Simulation summary

* a-Si0.46C0.2N0.34 (density 2.993 g/cm³): r2SCAN+rVV10 (remark: a learned potential made the glass) pressure -5.0 GPa
* amorphous Si62N38 at 2.821 g/cm³: r2SCAN+rVV10 (remark: a learned potential made the glass) pressure 1.7 GPa
* amorphous Si81H7N7C5 at 2.258 g/cm³: r2SCAN+rVV10 (remark: a learned potential made the glass) pressure -1.2 GPa
* amorphous B69C31 at 2.101 g/cm³: r2SCAN+rVV10 (remark: a learned potential made the glass) pressure -7.2 GPa
* amorphous C58H42 at 1.477 g/cm³: r2SCAN+rVV10 (remark: a learned potential made the glass) pressure 1.1 GPa
* a-C0.46Si0.24H0.19N0.11 (density 2.777 g/cm³): r2SCAN+rVV10 (remark: a learned potential made the glass) pressure 9.6 GPa
* a-Si0.36C0.29N0.35 (density 2.756 g/cm³): r2SCAN+rVV10 (remark: a learned potential made the glass) pressure -3.2 GPa
* a-B0.27N0.27H0.24Si0.22 (density 2.616 g/cm³): r2SCAN+rVV10 (remark: a learned potential made the glass; the glass is under strong stress) pressure 10.6 GPa
* amorphous Si90H10 at 2.382 g/cm³: r2SCAN+rVV10 (remark: a learned potential made the glass) pressure 3.5 GPa
* a-Si0.76H0.24 (density 2.041 g/cm³): r2SCAN+rVV10 (remark: a learned potential made the glass) pressure 1.2 GPa
* a-Si0.49C0.4N0.11 (density 2.613 g/cm³): r2SCAN+rVV10 (remark: a learned potential made the glass; the glass is under strong stress) pressure -12.5 GPa
* a-Si0.35B0.3C0.35 (density 2.308 g/cm³): r2SCAN+rVV10 (remark: a learned potential made the glass) pressure -6.5 GPa